Crystal	Case	Functional	Remark	Result
surface step Ru(C6H6)(ads) → Ru(ads) + C6H6(ads) on RuAl(110) with mixed Al/Ru termination	-	rev-vdW-DF2	this method missed its lab check	activation barrier from the adsorbed reactant 1.04 eV
CH3CH2OH* → CH3CHOH* + H* on Ir(111) precovered with 2.9 CH2CHCH2/nm²	1.03 nm² cell	harmonic transition-state theory on r²SCAN+rVV10//rev-vdW-DF2	the same calculation in rev-vdW-DF2 missed its lab check on clean surfaces' barriers	log10 of the forward rate constant in s⁻¹ (200 °C) 4.4; log10 of the forward rate constant in s⁻¹ (300 °C) 5.7; log10 of the forward rate constant in s⁻¹ (400 °C) 6.7; log10 of the backward rate constant in s⁻¹ (300 °C, per site at unit coverages) 2.7